formula; symmetry; method; result
PdTeI2; P-1; r2SCAN+rVV10 shifted to the HSE06 gap; "refractive index at long wavelengths 3.95; electronic permittivity 15.6; refractive index at 589 nm 4.27; birefringence at long wavelengths 1.024; birefringence at 589 nm 1.318; onset of direct absorption at 1 per μm 1.21 eV"
Sr2Ni(PO4)2; P21/c; r2SCAN+U shifted to the HSE06 gap; "refractive index at long wavelengths 1.65; electronic permittivity 2.73; refractive index at 589 nm 1.67; birefringence at long wavelengths 0.012; birefringence at 589 nm 0.013; Abbe number 69"
Tl2ZnI4; P21; r2SCAN+rVV10 shifted to the HSE06 gap; "refractive index at long wavelengths 2.27; electronic permittivity 5.14; refractive index at 589 nm 2.39; birefringence at long wavelengths 0.057; birefringence at 589 nm 0.069; Abbe number 13"
ordered W0.25Mo0.75Se2; P-6m2; r2SCAN+rVV10 shifted to the HSE06 gap; "refractive index at long wavelengths 3.57; electronic permittivity 12.7; refractive index at 589 nm 4.32; birefringence at long wavelengths 0.732; birefringence at 589 nm 1.346; onset of direct absorption at 1 per μm 1.83 eV"
C18H15Cl2NO3; P-1; r2SCAN+rVV10 shifted to the HSE06 gap; "refractive index at long wavelengths 1.77; electronic permittivity 3.15; refractive index at 589 nm 1.84; birefringence at long wavelengths 0.248; birefringence at 589 nm 0.338; Abbe number 13"
C12H15ClN2OS; P-1; r2SCAN+rVV10 shifted to the HSE06 gap; "refractive index at long wavelengths 1.72; electronic permittivity 2.97; refractive index at 589 nm 1.76; birefringence at long wavelengths 0.199; birefringence at 589 nm 0.223; Abbe number 28"
beta-TeO3; -; r2SCAN shifted to the HSE06 gap; "refractive index at long wavelengths 2.07; electronic permittivity 4.28; refractive index at 589 nm 2.14; birefringence at long wavelengths 0.023; birefringence at 589 nm 0.039; Abbe number 19"
C22H10O4; P-1; r2SCAN+rVV10 shifted to the HSE06 gap; "refractive index at long wavelengths 1.99; electronic permittivity 3.95; refractive index at 589 nm 2.13; birefringence at long wavelengths 0.650; birefringence at 589 nm 0.808; onset of direct absorption at 1 per μm 2.80 eV"